Calculated properties

r2SCAN+rVV10 predicts that ThTe (Pm-3m) has a mean Bader basin volume V<sub>Bader</sub> of Th of 26.1 Å^3 and a mean Bader basin volume V<sub>Bader</sub> of Te of 30.7 Å^3.
r2SCAN meta-GGA predicts that LaCuSn<sub>2</sub> (Cmcm, No. 63) has a mean Bader basin volume V<sub>Bader</sub> of La of 24.6 Å^3, a mean Bader basin volume V<sub>Bader</sub> of Cu of 16.8 Å^3 and a mean Bader basin volume V<sub>Bader</sub> of Sn of 28.2 Å^3.